{"formula": "interstitial F in amorphous In-Ga-Zn oxide (In:Ga:Zn = 3:1:1)", "case": "at a site where it rests at charge -1 as a fluoride ion, with F bonded to In at 2.24 Å, In at 2.34 Å, In at 2.47 Å, Fermi level at the conduction band minimum, against ½F2", "xc": "HSE", "remark": "a learned potential made the glass; not checked against measurements; one site in one model", "E_f (q = -1) [eV]": -3.02}
{"formula": "protonolysis reaction AlF3(g) + PH3(g) → Al(PH2)F2(g) + HF(g)", "xc": "PW6B95-D3(BJ)//ωB97X-D3(BJ)", "remark": "the same calculation in ωB97M-V missed its lab check on activation energies; the saddle lies below the separated products", "Δ‡H at 298 K (singlet PES, referenced to separated reactants) [kJ/mol]": 85.1}
{"formula": "Si on Ga's site with added H near the interface of Si3N4 on the polar faces of GaN", "case": "5.9 Å from the Si3N4/Ga-face GaN(0001) interface (interface 1), on the GaN side", "xc": "HSE", "remark": "one site in one model; not checked against measurements", "ΔEb (positive if bound) with respect to H_i 4.9 Å deep in the GaN, EF = E_CBM(GaN) [eV]": 0.63}
{"formula": "gaseous SnCl2Br2", "case": "name: dibromodichlorotin", "xc": "G0W0@ωB97X-D3(BJ)//ωB97X-D3(BJ)", "EB of occupied level 1 (numbered from the HOMO, degenerate levels grouped) [eV]": 11.5}